Simulation summary

With revTPSS, we obtain for NaLiZrMoO6 (R3) (remark: doubtful: it includes the strain energy of another functional's geometry) an alloy formation enthalpy from the R3 parent compounds Li2ZrMoO6 and Na2ZrMoO6 of 14.83 meV per atom.